Within r2SCAN meta-GGA, the (112) face of Ti2RuIr2Ge2 (No. 122) (remark: may be polar) is found to have a surface energy of 2.2 J/m2.
Within r2SCAN meta-GGA, La4GeN2 (No. 63) is found to have a bulk modulus B0 of 77 GPa.
Nb2ZnC (P63/mmc) was studied in r2SCAN meta-GGA, where its ΔEf equals -0.4 eV atom⁻¹.
Tl2ZrO5 (Pnma) was studied in HSE06 hybrid DFT, where its theoretical lowest direct bandgap equals 1.72 eV and its theoretical band gap with SOC equals 1.53 eV.
Mg2SbN3 (No. 12) was studied in r2SCAN meta-GGA, where its ΔEf equals -0.5 eV atom⁻¹.
Within r2SCAN meta-GGA, a neutral Ru monovacancy (V_Ru) in TaRu7 (No. 187) is found to have a change in net magnetic moment per vacancy of 0.00 μB.
ZnAl6As4Se4 (No. 113) was studied in r2SCAN+rVV10, where its net magnetization equals 0.0 μB/atom.
Ba2TbGaSe5 (Cmc21) (elements: metals) was studied in HSE06 hybrid DFT, where its energy cost of the most favourable interchange of two atoms of different species equals 1.37 eV.